DFT results

## Sc3MgFe8 (R3m, No. 160)
r2SCAN meta-GGA results
average atomic basin volume of scandium from Bader analysis: 11.2 Å^3
average atomic basin volume of magnesium from Bader analysis: 6.0 Å^3
average atomic basin volume of iron from Bader analysis: 17.0 Å^3

## Zr6In5Ga (Immm, No. 71)
r2SCAN meta-GGA results
average atomic basin volume of zirconium from Bader analysis: 18.1 Å^3
average atomic basin volume of indium from Bader analysis: 25.2 Å^3
average atomic basin volume of gallium from Bader analysis: 22.4 Å^3